Computed values

When the reaction Sn-O-H* + ZrCl4 → Sn-O-ZrCl3* + HCl (next cycle's ligand exchange; following O-H* + SnCl4 → O-SnCl3* + HCl and then O-SnCl3* + H2O → O-SnCl2(OH)* + HCl and then O-SnCl2(OH)* + H2O → O-SnCl(OH)2* + HCl and then O-SnCl(OH)2* + H2O → O-Sn(OH)3* + HCl; the grafted Sn is bonded to one O and one OH of the surface) on low-cristobalite SiO₂(101) carrying 4.9 single (Q³) SiOH groups per 100 Å² (1.63 nm² cell) is calculated with HSE06-D3(BJ)//r2SCAN+rVV10 (remark: the starting surface has a lower form), the calculated gap of the thin slab with its surface states (before the step) is 6.18 eV, the highest occupied level of the slab (before the step, relative to vacuum) is -8.82 eV, the lowest unoccupied level of the slab (before the step, relative to vacuum) is -2.64 eV, the calculated gap of the thin slab with its surface states (at the transition state) is 5.32 eV, the calculated gap of the thin slab with its surface states (after the step, with any gaseous product gone) is 5.39 eV and the highest occupied level of the slab (after the step, with any gaseous product gone, relative to vacuum) is -8.78 eV.
When dangling bond on a silicon atom with two Si and one O nearest neighbors, in the vicinity of the Al₂O₃/Si(001) interface (0.6 Å into the Si from interface 1, the upper (001) face of Si against Al2O3, total charge 0, reaction: among the atoms of Si-H + HCl, a step that breaks Si-H and O-H and forms Si-Cl, Al-O and H-H) is calculated with HSE06 + transition-state theory with a kT/h prefactor (remark: one path at one site in one model; a more direct path may be much lower; not checked against measurements), the log10 of the zero-point-corrected forward rate per second (at 125 °C) is -1.0 and the log10 of the zero-point-corrected forward rate per second (at 400 °C) is 4.9.
We ran hybrid DFT (HSE06) on Fe at the Al position in Al₈SbAs₇ (F4̄3m, cubic) (an ordered alloy, on the 16e site with 3 As + 1 Sb neighbours at a mean 2.49 Å, with the pure elements as reservoirs) (remark: a hybrid suits this metal reservoir poorly; not checked against measurements) and found that its formation energy with Fermi level in mid gap is 1.49 eV, its most stable charge with Fermi level in mid gap is -1 e, its formation energy with Fermi level at valence band top (charge 0) is 1.54 eV and its formation energy with Fermi level at valence band top (charge -1) is 2.32 eV.
We ran LAK with a full core hole on r2SCAN geometries on an O atom (of a hydroxyl; neighbours Zn at 1.96 Å (which has 5 O), Ga at 2.10 Å (5 O), Zn at 2.40 Å (5 O); H at 0.973 Å; 0.97 Å from the defect) at interstitial H (charge +1; as a hydroxyl; nearest metals Zn at 2.4 Å, Ga at 2.7 Å, Zn at 2.8 Å, Ga at 2.8 Å and Zn at 2.9 Å) in InGaZnO₄ in a low-density amorphous state at 5.53 g/cm³ (1 eV broadening, energy scale calibrated to ZnO's measured peak) (remark: not checked against measurements; a learned potential made the glass) and found that its peak cross-section of the O K-edge absorption (1st of 3 peaks) is 1.32 Mb, its peak cross-section of the O K-edge absorption (2nd of 3 peaks) is 0.92 Mb and its peak cross-section of the O K-edge absorption (3rd of 3 peaks) is 0.61 Mb.
We ran HSE06 ΔSCF on r2SCAN+rVV10 geometries on a surface Hf atom (bonded to 6 O, and to O of the adsorbate; 1.1 Å below the adsorbate-free surface's top heavy atom; one of 2 alike) beside intact adsorbed CO2 on monoclinic HfO₂(001) hydroxylated to 7.6 bridged OH groups/nm² (coverage 0.95 per nm²) (remark: its lab check passed, but had no case like this; its calibration, in a metal, may not carry over; a bond of the surface opens; less sure for a transition metal in a compound) and found that its core-level Hf 4f7/2 binding energy (from the vacuum level of the adsorbate-free surface, calibrated to one measured line) is 21.63 eV.
We ran RPBE on r2SCAN geometries on Pd at the Ta position in TaN (P6̄m2, hexagonal) (remark: not checked against measurements) and found that its solution energy (against bulk Pd and bulk Ta) is 3.69 eV.
We ran r2SCAN ΔSCF on HSE06 geometries on an O atom (bonded to 2 Si at 1.61 to 1.68 Å with an angle of 125°; 2.5 Å from the defect's centre; 0.9 Å into the amorphous SiO2 from the interface at the Si face (0001) of 4H-SiC) at an O vacancy with added H (charge +1; 0.8 Å into the amorphous SiO2 from the interface at the Si face (0001) of 4H-SiC) in a stack of nitrided SiO₂ on the 4H-SiC{0001} faces (remark: atoms' shifts narrowly missed their lab check; one small model of the interface; a lower structure may be missing) and found that its core-level O 1s binding-energy shift (relative to the same atom without the defect) is 1.03 eV.
When the reaction MgCl2(THF)2* + 2 H* (on O) → Mg vacancy holding 2 H + MgCl2(THF)2(g) at a top Mg atom (originally bonded to 5 O) on (100)-oriented MgO with a clean surface (1.41 nm² cell) is calculated with rev-vdW-DF2//r2SCAN+rVV10 (remark: not checked against measurements; a state may be metastable), the desorption energy of the etch product is 2.00 eV.
We ran ωB97M-V/SMD//B3LYP-D4 on the first TS of acid hydrolysis of the Si–O bond of Si(OH)F₂–OSiH₃ (SiO₂ cluster model) with H₃O⁺ in aqueous solution (4 further explicit waters, etchant at 1 mol/L, associative path; at this point: Si-O forms) and found that its Si-O Wiberg bond order (bond to the leaving group) is 0.75, its intrinsic atomic orbital charge on the central Si is 2.02 e, its intrinsic atomic orbital charge on the leaving O is -1.02 e and its Si-O Wiberg bond order (forming bond) is 0.23.
We ran r2SCAN molecular dynamics on one impact of a neutral 15 eV Ar atom on Si(100)-(2×1), with one F on each dimer atom (incident along the normal, aimed at a point 0.1 Å from the middle of the widest gap between the top atoms, on a line that passes 1.89 Å from Si 1.2 Å below the top and 0.15 Å from Si 2.5 Å below the top, slab at 0 K, depths below the host's highest atom, negative above it) (remark: one trajectory, not a mean) and found that its kinetic energy of the slab (at 1.3 fs) is 0.00 eV, its kinetic energy of the slab (at 8.9 fs) is 0.00 eV, its kinetic energy of the slab (at 16.6 fs) is 0.00 eV, its kinetic energy of the slab (at 24.2 fs) is 0.01 eV, its kinetic energy of the slab (at 31.9 fs) is 0.03 eV and its kinetic energy of the slab (at 39.9 fs) is 0.09 eV.
When Ni at the Si position in ZrSiO₄ (I4₁/amd, tetragonal) is calculated with DD-RSH-CAM, the distance from the Ni atom to its nearest neighbour, O (charge -2) is 1.85 Å and the displacement of the Ni atom from the lattice site (charge -2) is 0.11 Å.
When the band of the Mo-O stretch of OH bonded to Mo and Zn (mixed with the skeletal bend at Zn bonded to four O; one mode per cell) at the reacting site after the step O-H* + MoO2Cl2 → O-MoO2Cl* + HCl on hydroxylated wurtzite ZnO(0001), with 5.6 bridging OH per nm² (1.1 nm² cell) is calculated with r2SCAN+rVV10 (remark: the slab has an unscreened polarization field; the product may have lower forms), the mean length of the stretching bonds is 2.041 Å, the Cartesian force constant between the bond's two atoms (along the bond) is 8.6 eV/Å² and the share of the named motion in the band is 58 %.
We ran B2GP-PLYP-D3(BJ)//ωB97X-D3(BJ) on gaseous SiCl3(iPr-amd) (name: trichloro(N,N'-diisopropylacetamidinato)silane) (remark: not checked against measurements) and found that its vertical ionization energy is 8.71 eV, its adiabatic ionization energy is 8.29 eV, its adiabatic electron affinity is 0.31 eV and its anion vertical detachment energy is 1.68 eV.
We ran DD-PBE0 on HSE06 geometries on a pair made of Sn at the In position and Mg at the In position in bixbyite In₂O₃ (Ia3̄, cubic) (charge +1, spin 1/2, on the In site with 6 O at a mean 2.18 Å and the In site with 6 O at a mean 2.19 Å, about C1 symmetry, nucleus: In with 6 O at 2.16 to 2.29 Å, 2.29 Å from the atom with the most spin) and found that its quadrupole coupling eQVzz/h of ¹¹⁵In is 170 MHz and its net spin on the atom (in its Voronoi cell) is -0.005 electrons.
We ran r2SCAN+rVV10 on the etch step *TaO + *Cl → TaOCl(g) (the Ta is an adatom, and takes Cl from the terrace) on Ta(110) with 4.9 Cl per nm² on its terrace (1.23 nm² cell) (remark: not checked against measurements; a higher saddle may lie on the way; other bonds change too) and found that its activation barrier is 0.38 eV and its reverse barrier (from the adsorbed products) is 0.34 eV.
We ran optB88-vdW//rev-vdW-DF2 on the reaction chd* → cyclo[CH2CHCHCHCHCH]* + H* on Ru(0001) precovered with 1.3 cod per nm² (1.59 nm² cell, chd: 1,3-cyclohexadiene, cod: 1,5-cyclooctadiene) (remark: the same calculation in rev-vdW-DF2 missed its lab check on clean surfaces' barriers; an adsorbed state may be short-lived) and found that its activation barrier from the adsorbed reactant is 0.08 eV.